Simulation summary

r2SCAN+rVV10 gives C$_{10}$H$_{16}$O$_5$ [P2$_1$] a m$_e$* of 16.00 m_0.
r2SCAN shifted to the HSE06 gap + SOC predicts that BiPS4 [P21/c] has a refractive index at 589 nm nearly normal to the bc plane of 2.91, a n$_b$(589 nm) of 3.20 and a principal refractive index at 589 nm (axis inclined 8° to c) of 3.33.